According to r2SCAN+rVV10, hexagonal GaS(0001) on a rhombohedral Bi<sub>2</sub>Te<sub>2</sub>S(0001) substrate has an interfacial work of separation of 0.209 J/m2, a shortest nearest-neighbour distance across the interface of 3.67 angstrom and an interface dipole of -0.00332 eV. According to r2SCAN+rVV10, R-3m PtTe(0001) on P-3m1 PtTe2(0001) has an interfacial work of separation of 0.684 J/m2, a shortest nearest-neighbour distance across the interface of 3.49 angstrom and a work function difference (PtTe minus PtTe<sub>2</sub>) of 0.374 eV. According to r2SCAN+rVV10, monoclinic Ba<sub>2</sub>TiO<sub>4</sub>(001) on a monoclinic HgCdO<sub>2</sub>(11-1) substrate has an interfacial work of separation of 0.673 J/m2, a shortest nearest-neighbour distance across the interface of 2.28 angstrom and an interface dipole of -1.22 eV. At the r2SCAN+rVV10 level, antifluorite Na<sub>2</sub>O(111) on a tetragonal CaMoO<sub>4</sub>(112) substrate shows an interfacial work of separation of 0.408 J/m2, a shortest nearest-neighbour distance across the interface of 2.41 angstrom and an interface dipole of -1.09 eV. At the r2SCAN+rVV10 level, face-centered cubic Al(100) on an orthorhombic Sr<sub>3</sub>Sn<sub>2</sub>O<sub>7</sub>(100) substrate (remark: this method failed a lab check: work of separation) shows an interfacial work of separation of 1.08 J/m2. According to r2SCAN+rVV10, hexagonal Re(0001) on a hexagonal CaAgAs(10-10) substrate (remark: this method failed a lab check: work of separation) has an interfacial work of separation of 2.71 J/m2. At the r2SCAN+rVV10 level, body-centered cubic W(110) on a cubic BaSnO<sub>3</sub>(100) substrate (remark: this method failed a lab check: work of separation) shows an interfacial work of separation of 2.85 J/m2. At the r2SCAN+rVV10 level, orthorhombic ZrSi(001) on a delafossite PtCoO<sub>2</sub>(0001) substrate, coincidence cell 2 shows an interfacial work of separation of 5.96 J/m2, a shortest nearest-neighbour distance across the interface of 2.30 angstrom and a work function difference (ZrSi minus PtCoO<sub>2</sub>) of -1.62 eV. At the r2SCAN+rVV10 level, tetragonal Sn(101) on a NaCl-type PaN(111) substrate shows an interfacial work of separation of 2.68 J/m2, a shortest nearest-neighbour distance across the interface of 3.16 angstrom and a work function difference (Sn minus PaN) of 0.898 eV. According to r2SCAN+rVV10, 3C-Ag(111) on a zinc-blende BN(110) substrate (remark: this method failed a lab check: work of separation) has an interfacial work of separation of 0.689 J/m2. At the r2SCAN+rVV10 level, monoclinic Ba<sub>2</sub>TiO<sub>4</sub>(10-1) on a cubic CdSe(110) substrate shows an interfacial work of separation of 0.802 J/m2, a shortest nearest-neighbour distance across the interface of 2.23 angstrom and an interface dipole of -2.27 eV. According to r2SCAN+rVV10, rhombohedral KTbS<sub>2</sub>(10-14) on a cubic GaAs(110) substrate has an interfacial work of separation of 0.535 J/m2, a shortest nearest-neighbour distance across the interface of 2.43 angstrom and an interface dipole of -1.35 eV. At the r2SCAN+rVV10 level, trigonal Sb<sub>2</sub>Te(0001) on a tetragonal WO<sub>3</sub>(001) substrate (remark: this method failed a lab check: work of separation) shows an interfacial work of separation of 0.383 J/m2. According to r2SCAN+rVV10, Im-3m Na(100) on Fm-3m LaS(100) has an interfacial work of separation of 0.632 J/m2, a shortest nearest-neighbour distance across the interface of 2.74 angstrom and a work function difference (Na minus LaS) of 0.581 eV. At the r2SCAN+rVV10 level, hexagonal Li<sub>3</sub>P(0001) on an orthorhombic GeS(100) substrate shows an interfacial work of separation of 0.530 J/m2, a shortest nearest-neighbour distance across the interface of 2.36 angstrom and an interface dipole of -1.85 eV. At the r2SCAN+rVV10 level, R3m BaTiO3(11-20) on Pm-3m SrZrO3(110) shows an interfacial work of separation of 2.74 J/m2, a shortest nearest-neighbour distance across the interface of 2.04 angstrom and an interface dipole of -0.117 eV. According to r2SCAN+rVV10, body-centered cubic Li(111) on a CsCl-type YbPd(111) substrate, coincidence cell 3 has an interfacial work of separation of 2.13 J/m2 and a shortest nearest-neighbour distance across the interface of 2.63 angstrom. According to r2SCAN+rVV10, P4/mmm TaRu(101) on Cmcm SrSn(111), fit 3 has an interfacial work of separation of 2.05 J/m2, a shortest nearest-neighbour distance across the interface of 2.78 angstrom and a work function difference (TaRu minus SrSn) of 1.17 eV. At the r2SCAN+rVV10 level, cubic SrTe(100) on a trigonal La<sub>2</sub>O<sub>3</sub>(0001) substrate shows an interfacial work of separation of 0.744 J/m2, a shortest nearest-neighbour distance across the interface of 2.43 angstrom and an interface dipole of 0.184 eV. According to r2SCAN+rVV10, hexagonal PtSb(10-10) on a rhombohedral Zr<sub>3</sub>O(10-11) substrate has an interfacial work of separation of 3.14 J/m2, a shortest nearest-neighbour distance across the interface of 2.56 angstrom and a work function difference (PtSb minus Zr<sub>3</sub>O) of 1.44 eV. At the r2SCAN+rVV10 level, zircon-type NbBO<sub>4</sub>(110) on a yellow TlI(111) substrate, coincidence cell 3 shows an interfacial work of separation of 0.304 J/m2, a shortest nearest-neighbour distance across the interface of 2.89 angstrom and an interface dipole of 0.168 eV. At the r2SCAN+rVV10 level, cubic Laves phase LuIr<sub>2</sub>(111) on a hexagonal MoS<sub>2</sub>(0001) substrate (remark: this method failed a lab check: work of separation) shows an interfacial work of separation of 1.87 J/m2. At the r2SCAN+rVV10 level, monoclinic MgGeO<sub>3</sub>(110) on an orthorhombic Ca<sub>2</sub>SnO<sub>4</sub>(111) substrate shows an interfacial work of separation of 1.47 J/m2, a shortest nearest-neighbour distance across the interface of 1.94 angstrom and an interface dipole of 1.74 eV. According to r2SCAN+rVV10, P-3m1 MgO2H2(0001) on Pbam Bi2Al4O9(100) has an interfacial work of separation of 0.265 J/m2, a shortest nearest-neighbour distance across the interface of 2.49 angstrom and an interface dipole of -1.76 eV.